DFT results

1. monoclinic YPd₂Zn₂ (space group No. 11): r²SCAN per-atom electron population of the occupied Y(4d) states 2.2, occupied Y 4d band center relative to the Fermi level -2.69 eV, per-atom electron population of the occupied Pd(4d) states 9.5, occupied Pd 4d band center relative to the Fermi level -3.31 eV, per-atom electron population of the occupied Zn(3d) states 10, occupied Zn 3d band center relative to the Fermi level -7.38 eV
2. cubic Y₂AgAu (space group No. 225): r²SCAN ε_2^inter(0.5 eV) 71, ε_2^inter(0.75 eV) 49, ε_2^inter(1 eV) 22, ε_2^inter(1.25 eV) 9.9, ε_2^inter(1.5 eV) 5.9, ε_2^inter(2 eV) 5.5
3. Mg4RhAu3 (space group P4/mmm): r²SCAN first-neighbor distance r(Mg–Rh) 2.69 Å, first-neighbor distance r(Mg–Au) 2.82 Å
4. C15H14O2S (space group P-1): HSE06 theoretical bandgap 2.73 eV